Computed values

formula, space group, case, functional, remark, result, measured
trigonal BaInBi intermetallic, No. 156, -, hybrid DFT (HSE06), -, electron effective mass 0.18 mₑ, -
Ba2ScSbO6, Fm-3m, -, hybrid DFT (HSE06), -, E_form -2.77 eV atom⁻¹, -
Sn2GeSi, Pmm2, at 2 GPa, SCAN, -, density of states within about 0.2 eV of the Fermi energy 0.039 states/eV per atom, -
CaS3, Aea2, -2.25% biaxial strain in the (001) plane, PBE0, -, calculated Eg 2.64 eV, -
tetragonal MoPtAl2 intermetallic, No. 123, -, DFT (LDA), "doubtful: differences from other cells or methods may come from unequal k-meshes, smearings or other settings", elastic stiffness constant C44 118.0 GPa, -
monoclinic sodium lanthanum bismuth sulfide (Na2LaBiS4), No. 10, -, DFT (PBEsol), -, E_form -1.33 eV atom⁻¹, -
trigonal Ga2PAs, No. 156, +0.5% biaxial strain parallel to (0001), PBEsol on HSE06 bands + SOC, -, "300 K electron mobility averaged over x, y and z 1263 cm²/Vs; mean mobility of electrons parallel to the strained plane at T = 300 K 1715 cm²/Vs; electron mobility perpendicular to the strained plane at 300 K 357.4 cm²/Vs; hole mobility μh at 300 K (averaged over directions) 504.4 cm²/Vs; hole mobility at 300 K averaged over directions in the strained plane 653.4 cm²/Vs; μh,⊥ (⊥ to strained plane, T = 300 K) 206.5 cm²/Vs", "GaP0.5As0.5 (alloy, F-43m): electron mobility = 250 cm²/(V s) (single crystal, film, 1.5e+17 carriers per cm³, 300 K, epitaxial, n-type, Se, Te or Sn doped)"
hexagonal Li3Lu3ZnAg2 intermetallic, No. 174, -, DFT (PBEsol), -, E_form -0.15 eV atom⁻¹, -
rhombohedral calcium manganese fluoride (CaMnF6), No. 148, +1.5% biaxial strain parallel to (0001), HISS, -, magnetization M 0.38 Bohr magnetons per atom, -
Zn5Ga2S8, I-4m2, -, DFT (r2SCAN), -, calculated Eg 2.38 eV, -
BaAuSi, Pmma, -, DFT (r2SCAN), -, resistivity ρ at 300 K 32.6 micro-ohm cm, -
cubic TiRh7 intermetallic, No. 225, +2% biaxial strain parallel to (001), PET-MAD-S 1.6 (machine-learned potential), -, softest optical mode frequency at q = 0 (negative if unstable) 89.56 cm⁻¹, -
tetragonal BaPt2Zn2 intermetallic, No. 139, pressurized to 3 GPa, r2SCAN+SOC, -, volume 20.2 Å³ per atom, -
hexagonal Nd2Ni2GeSi, No. 187, -, hybrid DFT (HSE06), -, volume 19.7 Å³ per atom, -
tetragonal CaAu2In2 intermetallic, No. 139, -, DFT (PBEsol), -, E_form -0.49 eV atom⁻¹, -
Mg6GeO8, Fm-3m, at 3 GPa, GW (G0W0 from HSE06), -, calculated Eg^dir 7.678 eV, -
monoclinic strontium calcium gallium arsenide (SrCa5Ga4As8), No. 5, -, hybrid DFT (HSE06), -, volume 24.9 Å³ per atom, -
tetragonal Ag2AlSn intermetallic, No. 123, -, r2SCAN+SOC, doubtful, average Fermi velocity 11.41 10⁵ m/s, -
cubic hafnium germanide (HfGe), No. 225, -, DFT (r2SCAN), without LO-TO splitting, highest Γ-point phonon frequency 223 cm⁻¹, -
trigonal WVS3Te, No. 156, -, r2SCAN+D3(BJ), without LO-TO splitting, highest Γ-point phonon frequency 421 cm⁻¹, -
trigonal SnGeHfO6, No. 149, -, DFT (PBEsol), without LO-TO splitting, highest Γ-point phonon frequency 704 cm⁻¹, -
NaTl-type LiAl, -, "+2.25% (110) biaxial strain, out-of-plane dimension fixed", DFT (r2SCAN), -, EPC constant λ 0.250; average distance an electron travels between collisions at 300 K 13.28 nm, -
rhombohedral indium gold antimonide (In2Au3Sb5), No. 160, -, hybrid DFT (HSE06), -, density of states within about 0.2 eV of the Fermi energy 0.489 states/eV per atom, -
trigonal tantalum cobalt phosphide (TaCo2P2), No. 164, -, DFT (PBEsol), -, calculated Eg 0.00 eV, -
orthorhombic SbN2F5, No. 71, -, DFT (LDA), -, calculated Eg^dir 4.260 eV, -
orthorhombic K4SiGeP4, No. 23, +1% [001] uniaxial strain, HISS, -, calculated Eg 2.13 eV, -
rhombohedral Ba2NF, No. 166, +2.4% biaxial strain parallel to (0001), DFT (PBEsol), -, total energy per atom referenced to zero strain 7.502 meV atom⁻¹; mean in-plane stress (negative in compression) 2.209 GPa, -
tetragonal yttrium platinum phosphide (YPtP2), No. 119, -, SOGGA11, -, E_form -1.19 eV atom⁻¹, -
Mg3Al, Pm-3m, -, MS0, -, calculated Eg 0.00 eV, -
trigonal NaMgAu2In2 intermetallic, No. 164, -, PET-MAD-S 1.6 (machine-learned potential), -, elastic stiffness constant C44 11.41 GPa; Poisson's ratio νH in the Hill approximation 0.348; polycrystalline P-wave velocity 2.816 km/s; vt (polycrystal) 1.361 km/s; θD^el 164.9 K, -
rhombohedral zinc tin fluoride (ZnSnF6), No. 148, -, DFT (PBEsol), -, E_form -2.43 eV atom⁻¹, -
orthorhombic Ga2BP3, No. 36, "+1.5% strain along [010], no Poisson relaxation", DFT (r2SCAN), -, low-frequency dielectric constant 11.2, -